Simulation summary

At the r²SCAN+SOC level, IrIn3(110) (space group Pnma) (film thickness 13.9 Å) shows a work function of 4.24 eV.
According to MACE-MPA-0 (machine-learned potential), PdAu(100) (space group Pmma) (film thickness 9.3 Å) has a surface energy of 1.03 J/m2.
According to WC, the (101) surface of WPd5Cu4 (space group P4/mmm) (11.0 Å film) has a work function of 4.54 eV.
According to HISS, NbNi2Si2(100) (space group I4/mmm) (film thickness 7.2 Å) has a density of states within about 0.2 eV of the Fermi level of 0.534 states/eV per atom.
At the vdW-DF-cx level, LiTaRuSi(110) (space group F-43m) (film thickness 6.4 Å) (remark: doubtful: it includes the strain energy of another functional's geometry) shows a surface energy of 2.56 J/m2.
According to r²SCAN, the point defect Sn_In⁰ in Ni3InSnSe2 (space group R-3m) (28-site supercell) has a density of states within about 0.4 eV of the Fermi level of 0.507 states/eV per atom.
At the r²SCAN level, a neutral Ga vacancy in MgRhGa (space group P31m) (27-atom cell, from the pure elements) shows a defect formation energy of 1.83 eV.
According to r²SCAN+D3(BJ), the (11-20) surface of SrCu2Se2 (space group P-3m1) (6.2 Å film) has an ionization energy of 3.68 eV.
According to HISS, Ag2GeTe3(110) (space group Cmc21) (film thickness 6.6 Å) has a calculated smallest direct gap of 1.964 eV.
According to r²SCAN, Ta2VFe (space group Fm-3m) has a density of states within about 0.2 eV of the Fermi level of 0.923 states/eV per atom and a mean Fermi velocity of 2.881 10⁵ m/s.
According to SCAN, the point defect V_Ge⁰ in Nb2BGe (space group P63/mmc) (32-site supercell) (remark: doubtful) has a density of states within about 0.4 eV of the Fermi level of 0.505 states/eV per atom.
At the PET-OMat-S+D3(BJ) (machine-learned potential) level, BeCdO2(110) (space group I-42d) (film thickness 4.9 Å) shows a surface energy of 1.22 J/m2.
At the r²SCAN+D3(BJ) level, BiN9 (space group P-1) shows a calculated widest gap near the Fermi level of 2.519 eV and a calculated gap between filled and empty levels of 2.519 eV.
At the r²SCAN level, Ge substituting for Mg in MgVO3 (space group Cmcm) (1 in 8) shows a net spin moment of the cell of 8 μB and a largest spin moment on one atom of 0.818 μB.
At the r²SCAN level, the point defect Ca_K in KSrSb (space group P63/mmc) (1 of 16 replaced) shows a lattice constant a of 5.822 Å, a lattice constant c of 7.193 Å, a mean distance from the doped site to its 14 nearest neighbours of 3.758 Å and a change in volume per atom of -0.318 %.
At the PBEsol level, CuPtSb (space group Cmce) shows a volume of 17.3 Å³/atom.
According to r²SCAN+rVV10, the point defect Co_Ca in ilmenite-type calcium metastannate (1 of 8 replaced) has a substitution energy of 5.20 eV.
According to r²SCAN+rVV10, the point defect Al_Si in copper(II) metasilicate (space group Pmma) (doped with 8.33% aluminum) (remark: not the ground state) has a lattice constant a of 8.472 Å, a lattice constant b of 2.835 Å, a lattice constant c of 4.646 Å, a mean distance from the doped site to its 4 nearest neighbours of 1.763 Å and a change in volume per atom of -0.401 %.
According to r²SCAN+rVV10, the point defect P_O (site 2 of 3) in ScAu3O6 (space group P-1) (doped with 5.56% phosphorus) has a net spin moment of the cell of 1 μB and a largest spin moment on one atom of 0.353 μB.
According to LDA+U, the point defect Cr_Mn⁰ in MnCr2Se4 (space group Fd-3m) (28-site supercell) has a net spin moment of the cell of 43 μB and a largest spin moment on one atom of 4.492 μB.
According to r²SCAN, the point defect Lu_Sn in distrontium stannate (space group P42/ncm) (1 of 4 replaced) has a lattice constant a of 5.852 Å, a lattice constant c of 12.50 Å, a mean distance from the doped site to its 6 nearest neighbours of 2.144 Å and a change in volume per atom of 2.154 %.
At the r²SCAN level, the point defect V_Pd⁰ (site 5 of 5) in ScPd14Ag (space group P4/mmm) (32-site supercell) shows a density of states within about 0.4 eV of the Fermi level of 1.135 states/eV per atom.
At the PBEsol level, the point defect V_Al⁰ (site 3 of 4) in ordered Ba0.25Ca0.75Al2 (space group R3m) (48-site supercell) shows a density of states within about 0.4 eV of the Fermi level of 0.516 states/eV per atom.
At the r²SCAN level, Nb substituting for Hf in HfZr3N4 (space group P-6m2) (1 in 4) shows a density of states within about 0.4 eV of the Fermi level of 0.272 states/eV per atom.
According to MGGAC, Ti4CuSe8 (space group I-4m2) has a density of states within about 0.4 eV of the Fermi level of 0.531 states/eV per atom.
At the PBEsol level, a (110) film of HfTa2Mn3 (~9 Å thick, outermost Mn replaced by Fe) shows a density of states within about 0.2 eV of the Fermi level of 0.917 states/eV per atom, a spin polarisation near the Fermi level of -30.22 % and a largest spin moment on one atom of 0.733 μB.
According to PBEsol, TaMo6 (space group R-3) has a density of states within about 0.4 eV of the Fermi level of 0.553 states/eV per atom.
According to PET-OMAD-S (machine-learned potential), In5AlAs2P2Sb2 (space group Pm) has an energy of formation of -0.16 eV/atom.
At the HSE06 level, Ta4Mn(110) (space group I4/m) (film thickness 15.3 Å) (remark: doubtful: it includes the strain energy of another functional's geometry) shows a surface energy of 2.93 J/m2.
According to HSE06, the point defect Ga_Cd in ordered Cd0.125Zn0.875O (space group P3m1) (1 of 4 replaced) (remark: doubtful: the k-mesh, or the interpolation on it, may be too coarse) has a calculated widest gap near the Fermi level of 1.140 eV.
According to PET-OMat-S (machine-learned potential), the point defect W_Si (site 1 of 2) in 4H-carborundum (space group P63mc) (1 of 16 replaced) has a substitution energy of 3.77 eV.
According to HSE06, the point defect V_Mn⁰ in MnPt5P (space group P4/mmm) (pure-element reservoirs, 28-atom supercell) (remark: doubtful: it includes the strain energy of another functional's geometry) has a defect formation energy of 3.72 eV.